## monoclinic Fe4Co6AlGa (C2/m)
OFR2 results
remark: doubtful: it includes the strain energy of another functional's geometry
formation energy referenced to the Cmmm phases of Fe2Co3Al and Fe2Co3Ga: 0.038 meV per atom